Simulation summary

When dissociative ionization of gaseous Mg(O2CH)2 by electron impact to give Mg(O2CH), rearranged O2CH⁺ and 2 outgoing electrons is calculated with CCSD(T)//ωB97X-D3(BJ) (remark: not checked against measurements), the thermodynamic threshold (T = 0 K) is 13.23 eV.
When an O atom (neighbours Zn at 1.89 Å (which has 3 O), Zn at 1.94 Å (3 O), Zn at 1.99 Å (4 O), In at 2.23 Å (6 O); 3.45 Å from the defect) at an O vacancy (charge +2; the missing O was bonded to 4 Zn; nearest metals Zn at 2.1 Å, Zn at 2.5 Å, Zn at 2.6 Å, Zn at 2.7 Å and Zn at 3.7 Å) in amorphous indium-zinc oxide (1:5 In:Zn) is calculated with r2SCAN (remark: not checked against measurements; a learned potential made the glass; includes a lasting rearrangement of the glass; without the cell's charged background, about 0.2 eV higher per unit of positive charge; with the core hole its sign may differ), the initial-state O 1s core-level binding energy shift relative to the O average in the defect-free film is 0.63 eV and the initial-state O 1s core-level binding energy shift relative to the same atom in the defect-free structure is 0.62 eV.
We ran scalar-relativistic r2SCAN on an isolated pair of neutral Kr and Rh atoms (lowest electronic state found) and found that its HOMO level at 2.2 Å separation is -3.87 eV, its HOMO level at 2.4 Å separation is -3.69 eV, its HOMO level at 2.6 Å separation is -4.22 eV, its HOMO level at 2.8 Å separation is -4.40 eV and its HOMO level at 3 Å separation is -4.55 eV.
We ran optB88-vdW on rev-vdW-DF2 geometries on an ordered monolayer of the phosphonic acid C12H24F3O3P (R-PO(OH)2 → RPO3H* + ½ H2, R = 12,12,12-trifluorododecyl) on bare Mo(110) (3.58 molecules per nm², 1 per cell) (remark: this kind of calculation missed its lab check; such changes were mostly too negative; noisy by about 0.05 eV) and found that its ΔΦ is -0.85 eV.
When the reaction [C6H6N]* + WF6 → F* + [C6H6N]WF5 at a full inhibitor layer of aniline (bound by aniline → C6H6N* + ½ H2; 4.5 per nm²) on pristine (100) surface of TiN (cell footprint 1.78 nm²) is calculated with rev-vdW-DF2//r2SCAN+rVV10 (remark: not checked against measurements; in the adsorbed product the ligand only bridges to the surface; other bonds change too), the ΔE_r for forming the adsorbed products from the non-interacting reactants is -0.27 eV.
We ran rev-vdW-DF2 on r2SCAN+rVV10 geometries on one Ga atom on free-standing pristine monolayer 1T-PtSe2 (remark: not checked against measurements; a trap on the path costs more to leave) and found that its cross-layer diffusion barrier starting at the landing site is 1.66 eV.
We ran HSE06 on r2SCAN geometries on a Ga atom (neighbours O at 1.85, 1.88 and 1.90 Å; nearest metal Ga at 3.18 Å; 2.13 Å from the defect) with the most spin in its sphere at interstitial H (charge 0; as a hydroxyl; nearest metals Ga at 2.1 Å, Ga at 2.4 Å, In at 2.7 Å, Ga at 2.7 Å and Ga at 3.3 Å) in amorphous indium-gallium oxide (1:5 In:Ga) (remark: not checked against measurements; a learned potential made the glass; this method's Ga and In couplings were 30 to 70% too small in two measured radicals; the isotropic part lacks core polarization; this form is never the stable one in HSE06) and found that its a_iso for ⁶⁹Ga is 2991 MHz, its smallest-magnitude ⁶⁹Ga A-tensor principal value is 2909 MHz, its ⁶⁹Ga hyperfine principal value (intermediate in magnitude) is 2910 MHz and its principal ⁶⁹Ga hyperfine coupling constant of largest magnitude is 3153 MHz.
We ran r2SCAN+rVV10 on a substrate-free HfO2 film with a thickness of 6 cation layers, cut parallel to the (001) plane of the polar Pca21 crystal (polar axis c, 1×2 cell, with 2 × (OH⁻ added on the positive face and H⁺ added on the negative face), doped with 1 Al for Hf and 1 F for O per 52 Å² cell, dopants in the outermost cation layer at the polarization's negative face) (remark: not checked against measurements) and found that its shortest aluminum–fluorine distance is 3.67 Å and its bond-vector change averaged over bonds far from the dopants is 0.01 Å.
When the reactant complex of the gas-phase oxidative addition Ir(MeCp) + CH3OH → IrH(CH3O)(MeCp) (multiplicity = 3) is calculated with ωB97M-V//ωB97X-D3(BJ) (remark: not checked against measurements; strong spin-orbit coupling is left out), the ΔH(298 K) relative to separated reactants is -103.7 kJ mol⁻¹.
We ran HSE06 on H interstitial in amorphous In-Zn-O (In:Zn = 1:3) (remark: a learned potential made the glass; probably too shallow; leaves out levels buried in the valence band; some of its traps are shallow in r2SCAN, and may ionise in a larger cell) and found that its SD over sites of the filled KS level of H, q = -1 is 0.23 eV.
When gaseous BrF3 (name: bromine trifluoride) is calculated with ωB97M-V//ωB97X-D3(BJ) (remark: not checked against measurements), the VIE is 12.28 eV, the adiabatic IP is 11.99 eV, the EA_v is 1.48 eV and the adiabatic electron affinity is 3.30 eV.
We ran rev-vdW-DF2 on an ordered monolayer of the carboxylic acid C13H26O2 (R-COOH → RCOO* + H*, R = dodecyl, H* on a surface anion) on pristine m-WO3(001) (1.84 molecules/nm², 1 per cell) (remark: this kind of calculation missed its lab check; protons moved, so the layer isn't quite the equation's product) and found that its molecular layer thickness, taken as the vertical distance from the uncoated surface's top atom to the layer's top atom, H not counted is 5.9 Å.
When bond scission in a free Fe(CO)4(OH2) molecule to form Fe(CO)4 and H2O is calculated with B2GP-PLYP-D3(BJ)//ωB97X-D3(BJ) (remark: not checked against measurements; the double hybrid and the other functionals disagree; a ground state's spin is unsure; spin-contaminated), the 0 K bond dissociation energy is 1.53 eV.
When an In atom (neighbours O at 2.00, 2.09, 2.15, 2.17 and 2.20 Å; nearest metal Ga at 2.82 Å) in amorphous oxide with a metal composition of In:Ga:Zn = 3:2:1 (non-defective cell, melt-quench realization 1) is calculated with HSE06 ΔSCF on r2SCAN geometries (remark: not checked against measurements; a learned potential made the glass), the In 3d chemical shift in binding energy, referenced to the average of all In sites in the defect-free film is 0.08 eV.
We ran r2SCAN on Ru_i in amorphous Ga2O3 (defect charge +4, energetically preferred site of each cell, arithmetic mean over cells) (remark: a learned potential made the glass) and found that its electrons lost by Ru according to Bader charge analysis is 1.81 e and its total magnetic moment is 2 μ_B.
We ran PBE0-D3(BJ)//ωB97X-D3(BJ) on the gas-phase dissociative ionization e⁻ + SbH2(SiH3) → SbH2 + SiH3⁺ + 2 e⁻ (remark: not checked against measurements) and found that its thermodynamic threshold (T = 0 K) is 10.66 eV.